First-principles data

H4 Rb2 Zn1 (#62) | r²SCAN | d$_{NN}$(Zn–H): 1.64 Å | d$_{NN}$(Rb–H): 2.89 Å
F6 Li2 Mn2 O1 (#2) | HSE06 | magnitude of the largest Mn magnetic moment within atomic spheres: 3.31 μ_B | magnitude of the largest F magnetic moment within atomic spheres: 0.10 μ_B
Fe5 Si3 (#193) | r²SCAN | elastic modulus c$_{11}$: 319 GPa | elastic modulus c$_{12}$: 169 GPa | elastic modulus c$_{13}$: 61.9 GPa | elastic modulus c$_{33}$: 397 GPa | elastic modulus c$_{44}$: 55.5 GPa
Fe1 Ge1 Y1 (#139) | r²SCAN | Y-site V$_{zz}$: -0.99 ×10²¹ V/m² | asymmetry parameter η of the Y EFG tensor: 0.00 | Fe-site V$_{zz}$: -0.85 ×10²¹ V/m² | asymmetry parameter η of the Fe EFG tensor: 0.67 | Ge-site V$_{zz}$: 3.74 ×10²¹ V/m² | asymmetry parameter η of the Ge EFG tensor: 0.00
Ca2 Ge2 O1 Sc2 (#139) | r²SCAN | position of the reflectivity dip: 520 nm | reflectance at the local minimum of the reflection spectrum: 35 %
Ag1 Ga2 Zr2 (#127) | r²SCAN | mean Bader atomic volume of zirconium: 16.2 Å³ | mean Bader atomic volume of silver: 22.4 Å³ | mean Bader atomic volume of gallium: 19.2 Å³
Ba2 O6 Pu1 Yb1 (#12) | r²SCAN | formation enthalpy: -3.3 eV atom⁻¹
Ca3 Mg1 N2 (#12) | r2SCAN+rVV10 | formation enthalpy: -0.9 eV atom⁻¹